Computed values

Ca6SnSe2S6 (space group Fm-3m) by PET-OMat-S (machine-learned potential) -> Voigt–Reuss–Hill shear modulus 31.98 GPa, VRH Young's modulus 78.20 GPa, stiffness matrix element C11 99.74 GPa, stiffness matrix element C12 20.63 GPa, stiffness matrix element C44 27.73 GPa, isotropic Poisson ratio (VRH) 0.223
ordered RhAsSe0.5S0.5 (space group P21) by PBEsol -> Voigt–Reuss–Hill shear modulus 94.04 GPa, VRH Young's modulus 235.5 GPa, maximum phonon frequency at Γ (simulation cell) 355.6 1/cm, ΔH_mix relative to RhAsS (P213) and RhAsSe (P213) 12.56 meV per atom, isotropic Poisson ratio (VRH) 0.252, v_L (polycrystal) 6.042 km s⁻¹
Hf2TiN (space group P63/mmc) by SevenNet-0 (machine-learned potential) -> Voigt–Reuss–Hill shear modulus 40.25 GPa, VRH Young's modulus 110.0 GPa, stiffness matrix element C11 236.6 GPa, stiffness matrix element C12 122.4 GPa, stiffness matrix element C13 96.98 GPa, stiffness matrix element C33 160.0 GPa
In3Ga2P5 (space group I-4m2) by PET-OMAD-S (machine-learned potential) -> Voigt–Reuss–Hill shear modulus 34.34 GPa, VRH Young's modulus 88.44 GPa, stiffness matrix element C11 123.6 GPa, stiffness matrix element C12 29.99 GPa, stiffness matrix element C13 53.87 GPa, stiffness matrix element C33 102.8 GPa
Ni2PdSi2 (space group P4/mbm) by SevenNet-0 (machine-learned potential) -> Voigt–Reuss–Hill shear modulus 44.19 GPa, VRH Young's modulus 122.6 GPa, stiffness matrix element C11 226.5 GPa, stiffness matrix element C12 179.2 GPa, stiffness matrix element C13 139.0 GPa, stiffness matrix element C33 268.7 GPa
SrMgBiH (space group P4/nmm) by SevenNet-l3i5 (machine-learned potential) -> Voigt–Reuss–Hill shear modulus 10.39 GPa, VRH Young's modulus 27.65 GPa, stiffness matrix element C11 59.20 GPa, stiffness matrix element C12 18.75 GPa, stiffness matrix element C13 19.07 GPa, stiffness matrix element C33 28.21 GPa
ordered YSc0.5In0.5N2 (space group Cmmm) by SevenNet-l3i5 (machine-learned potential) -> Voigt–Reuss–Hill shear modulus 89.10 GPa, VRH Young's modulus 226.2 GPa, isotropic Poisson ratio (VRH) 0.270, v_L (polycrystal) 6.884 km s⁻¹, polycrystalline transverse sound velocity 3.866 km s⁻¹, elastic Debye temperature θ_D 535.2 K
VMnGa (space group I4mm) by PET-OMat-S (machine-learned potential) -> Voigt–Reuss–Hill shear modulus 75.84 GPa, VRH Young's modulus 192.6 GPa, stiffness matrix element C11 211.5 GPa, stiffness matrix element C12 98.82 GPa, stiffness matrix element C13 107.1 GPa, stiffness matrix element C33 204.6 GPa
ordered YSi1.5Ge0.5 (space group C2221) by PET-OMAD-S (machine-learned potential) -> Voigt–Reuss–Hill shear modulus 25.59 GPa, VRH Young's modulus 69.50 GPa, maximum phonon frequency at Γ (simulation cell) 428.2 1/cm, ΔH_mix relative to YSi2 (I41/amd) and YGe2 (I41/amd) 10.45 meV per atom, isotropic Poisson ratio (VRH) 0.358, v_L (polycrystal) 4.914 km s⁻¹
ordered Ta0.5Nb0.5CoSi (space group P-4m2) by PBEsol -> Voigt–Reuss–Hill shear modulus 117.2 GPa, VRH Young's modulus 297.2 GPa, stiffness matrix element C11 370.5 GPa, stiffness matrix element C12 135.1 GPa, stiffness matrix element C13 136.4 GPa
BaPb3Se4 (space group Cmmm) by BEEF-vdW -> Voigt–Reuss–Hill shear modulus 22.77 GPa, VRH Young's modulus 57.66 GPa, isotropic Poisson ratio (VRH) 0.266, v_L (polycrystal) 3.229 km s⁻¹, polycrystalline transverse sound velocity 1.823 km s⁻¹
Ca2MgS3 (space group P-3m1) by PET-OMAD-S (machine-learned potential) -> Voigt–Reuss–Hill shear modulus 40.74 GPa, VRH Young's modulus 100.8 GPa, stiffness matrix element C11 114.6 GPa, stiffness matrix element C12 36.81 GPa, stiffness matrix element C13 39.69 GPa, stiffness matrix element C33 113.8 GPa
ScSb3Se4Te2 (space group Cm) by MACE-MPA-0+D3(BJ) (machine-learned potential) -> Voigt–Reuss–Hill shear modulus 14.78 GPa, VRH Young's modulus 36.94 GPa, isotropic Poisson ratio (VRH) 0.250
Hf2Mo3Pt (space group R-3m) by PET-OMAD-S (machine-learned potential) -> Voigt–Reuss–Hill shear modulus 91.81 GPa, VRH Young's modulus 239.7 GPa, stiffness matrix element C11 329.0 GPa, stiffness matrix element C12 162.3 GPa, stiffness matrix element C13 125.1 GPa, stiffness matrix element C33 363.2 GPa
ordered Ga0.5Al0.5P0.5Sb0.5 (space group P-4m2) by PET-MAD-S 1.6+D3(BJ) (machine-learned potential) -> Voigt–Reuss–Hill shear modulus 36.28 GPa, VRH Young's modulus 91.69 GPa, stiffness matrix element C11 120.3 GPa, stiffness matrix element C12 25.34 GPa, stiffness matrix element C13 47.61 GPa, stiffness matrix element C33 100.3 GPa
AgAl7 (space group P-1) by PET-OMAD-S (machine-learned potential) -> Voigt–Reuss–Hill shear modulus 30.92 GPa, VRH Young's modulus 82.24 GPa, isotropic Poisson ratio (VRH) 0.330, v_L (polycrystal) 5.682 km s⁻¹, polycrystalline transverse sound velocity 2.863 km s⁻¹, elastic Debye temperature θ_D 376.7 K